[HISS] an interstitial O2 molecule in amorphous InGaZnO4 of low density (5.53 g/cm³), mean over sites beside voids (remark: a learned potential made the glass; not checked against measurements, and a related check on crystals missed): (2-/0) defect level below the bottom of the conduction band = 0.72 eV, (-/0) defect level below the bottom of the conduction band = 0.88 eV, (2-/-) defect level below the bottom of the conduction band = 0.56 eV